compound	case	theory	remark	energy relative to the bulk α (corundum, R-3c) phase and free H2O at 0 K [meV per cation]
freestanding (0001)-oriented α-Al2O3 (corundum structure, R-3c) film 8 cation layers thick	indexed on a 4.8 × 4.8 × 13.0 Å cell, with 1 H2O taken up on each face per 20 Å² cell	r²SCAN on r²SCAN+rVV10 geometries	not checked against measurements	82.7